Calculated properties

- gaseous In(OAc)2, name: bis(acetato)indium: G0W0@ωB97X-D3(BJ)//ωB97X-D3(BJ) (remark: not checked against measurements) IE of occupied level 13, numbered from the top with degenerate levels merged 16.1 eV, IE of occupied level 14, numbered from the top with degenerate levels merged 16.4 eV, IE of occupied level 15, numbered from the top with degenerate levels merged 18.3 eV, IE of occupied level 16, numbered from the top with degenerate levels merged 18.6 eV, IE of occupied level 17, numbered from the top with degenerate levels merged 24.2 eV, IE of occupied level 18, numbered from the top with degenerate levels merged 24.7 eV
- gaseous Al(iPr)Cl, name: chloro(isopropyl)aluminium: G0W0@ωB97X-D3(BJ)//ωB97X-D3(BJ) (remark: not checked against measurements) IE of occupied level 13, numbered from the top with degenerate levels merged 19.3 eV, IE of occupied level 14, numbered from the top with degenerate levels merged 22.5 eV, IE of occupied level 15, numbered from the top with degenerate levels merged 24.6 eV, IE of occupied level 16, numbered from the top with degenerate levels merged 24.7 eV
- gaseous NClBr, name: bromochloronitrogen: G0W0@ωB97X-D3(BJ)//ωB97X-D3(BJ) (remark: not checked against measurements) IE of occupied level 13, numbered from the top with degenerate levels merged 21.4 eV, IE of occupied level 14, numbered from the top with degenerate levels merged 22.2 eV, IE of occupied level 15, numbered from the top with degenerate levels merged 25.8 eV, IE of occupied level 16, numbered from the top with degenerate levels merged 29.4 eV, IE of occupied level 17, numbered from the top with degenerate levels merged 30.2 eV
- gaseous Mn(NH2)(CO)3, name: amidotricarbonylmanganese: G0W0@ωB97X-D3(BJ)//ωB97X-D3(BJ) (remark: not checked against measurements) IE of occupied level 13, numbered from the top with degenerate levels merged 25.9 eV, IE of occupied level 14, numbered from the top with degenerate levels merged 34.7 eV